Compound, Space group, Case, Functional, Remark, Result, measured
Ti3MoN4, Pm-3m, -, HSE06, -, volume 10 Å³/atom, -
Bi2O2Se, I4/mmm, (001)-oriented surface, r2SCAN+rVV10, may be polar, surface energy 1.7 J/m2, -
ordered Mg0.5Cd0.5Zr, P4mm, -, "Meep, on r2SCAN", -, contrast of the mask's dense lines 93.2 %; mask's difference in best focus between two pitches 15.1 nm, -
Mg2ZrSn, P4/mmm, -, "r2SCAN, from the optical spectrum", -, plasma energy of the free electrons 4.03 eV, -
Cu2CdSiTe2Se2, Fmm2, (100)-oriented surface, r2SCAN, -, surface energy 0.5 J/m2, -
GaGeSb, P-3m1, -, r2SCAN+rVV10, -, formation energy -0.1 eV/atom, -
CaTa2O6, Pnma, (201)-oriented surface, r2SCAN, -, ionization potential 6.2 eV, -
cubic AgIn5S8, -, -, r2SCAN, -, density 4.84 g/cm³; energy above competing phases -13 meV/atom; cohesive energy 3.46 eV/atom, "Ag0.5In2.5S4 (alloy, spinel, Fd-3m): density 4.92 g/cm³ (X-ray density)"
Th2N2S, P-3m1, (01-12)-oriented surface, r2SCAN+rVV10, -, surface energy 1.3 J/m2, -
K2SrMgSb2, Pmc2_1, -, HSE06, -, computed band gap 1.3 eV, -
Ti4GeN2, Cmcm, -, r2SCAN, -, "phonon-limited resistivity at 300 K along the best direction in r2SCAN, with any correction for spin-orbit coupling 27.24 μΩ cm; product of density and phonon-limited resistivity at 300 K 243.4 μΩ cm g/cm³", -
Y3AlS6, Cmc2_1, -, "strained cells' levels (r2SCAN, without spin-orbit coupling)", -, electrons' deformation potential 2.8 eV, -
CsMg4Sb2P, P4/mmm, -, HSE06, -, computed band gap 1.4 eV, -
alpha-Al2O3, R-3c, -, Boltzmann equation in r2SCAN, -, "share of the lattice thermal conductivity that is tunnelling between modes at 300 K by the Boltzmann equation in r2SCAN 1.71 %; ratio of the best direction's lattice thermal conductivity to the worst's at 300 K by the Boltzmann equation in r2SCAN 1.10; lattice thermal conductivity in its worst direction at 300 K by the Boltzmann equation in r2SCAN 34.70 W/(m K); mean width of the phonons, as a share of their frequency, at 300 K by the Boltzmann equation in r2SCAN 0.73 %; mean lattice thermal conductivity at 300 K by the Boltzmann equation in r2SCAN 35.88 W/(m K); mean lattice thermal conductivity in r2SCAN at 300 K in grains of 20 nm 12.71 W/(m K)", "thermal conductivity 35 W/(m K) (α, ceramic, 273 K)"
GeAs2S6, R3, -, r2SCAN+rVV10, -, volume 23 Å³/atom, -
inverse spinel Mg2SnO4, Imma, -, r2SCAN+rVV10, -, formation energy -2.6 eV/atom, -